DFT results

| crystal | symmetry | method | formation enthalpy [eV per atom] |
|---|---|---|---|
| Pt3PdGeSi3 | Pm | DFT (r2SCAN) | -0.60 |